compound & case & method & remark & log10 of the rate constant of crossing the barrier in s⁻¹ (from the start of the path, 100 °C) & log10 of the rate constant of crossing the barrier in s⁻¹ (from the start of the path, 200 °C) & log10 of the rate constant of crossing the barrier in s⁻¹ (from the start of the path, 300 °C) & log10 of the rate constant of crossing the barrier in s⁻¹ (from the start of the path, 400 °C) \\
\hline
SiO$_2$ (amorphous, OH coverage 4.1 nm⁻²) & reaction O-H* + O-Al(NMe2)2* → (O)2Al(NMe2)* + HNMe2 (later ligand exchange; following O-H* + Al(NMe2)3 → O-Al(NMe2)2* + HNMe2; the grafted Al is bonded to one O and one OH of the surface), 1.45 nm² cell & transition-state theory on r²SCAN+rVV10 & this method missed its lab check on barriers; may be largely strain; one patch of a glass that a learned potential made; the products lie above the transition state & 11.2 & 11.6 & 11.9 & 12.1 \\